Simulation summary

We ran r²SCAN on NaCuMnSe$_2$ (Cm) (-0.8% biaxial strain in the (001) plane) and found that its average volume per atom is 21 Å3/atom.